DFT results

Formula & System & Functional & Remark & Bader charge of the reacting Ru atom at the transition state [e] & Bader charge of the reacting C atom at the transition state [e] & Bader charge of the reacting H atom at the transition state [e] \\
\hline
bare (0001) face of ruthenium & reaction HfCp2Cl2 → C10H9Cl2Hf* + H* (by C-H scission; HfCp2Cl2 = dichlorobis(cyclopentadienyl)hafnium) at a full inhibitor layer of acetylacetone (enol) (bound by Hacac → C5H7O2* + ½ H2; 2.5 per nm²), slab cell with a surface area of 1.57 nm² & r²SCAN+rVV10 & an unconfirmed saddle; the inhibitors move aside, over an unknown barrier & 0.12 & -0.25 & -0.03 \\